Calculated properties

Q: What does optB88-vdW//rev-vdW-DF2 give for the reaction acac* → CH3C(CH)O* + CH3CO* on Al/Rh-terminated RhAl(110) (acac: acetylacetonate) (remark: the same calculation in rev-vdW-DF2 missed its lab check)?
A: The energy barrier for the surface reaction from the adsorbed initial state is 0.62 eV.

Q: What does optB88-vdW//rev-vdW-DF2 give for Al(CH₃)₂Cl(ads) → Al(CH₃)₂(ads) + Cl(ads) on NiAl(110) with mixed Al/Ni termination (remark: the same calculation in rev-vdW-DF2 missed its lab check; the saddle has no imaginary mode on a rigid slab)?
A: The energy barrier for the surface reaction from the adsorbed initial state is 0.27 eV and the transition-state energy relative to the gas-phase reactant is -0.95 eV.

Q: What does rev-vdW-DF2 give for the reaction Mo((CH3)3CN)2(NH3)* → Mo((CH3)3CN)(NH3)* + (CH3)3CN* on Mo/N-terminated β-Mo2N(001) (remark: this method missed its lab check; the program warned about an electronic state)?
A: The energy barrier for the surface reaction from the adsorbed initial state is 1.37 eV.

Task: estimate the rev-vdW-DF2 result for scission of SiI₂* into SiI* and I* on the (011) face of PtSi terminated by Si (axes b < a < c) (remark: this method missed its lab check).
Answer: energy barrier for the surface reaction from the adsorbed initial state 0.04 eV and transition-state energy relative to the gas-phase reactant -2.28 eV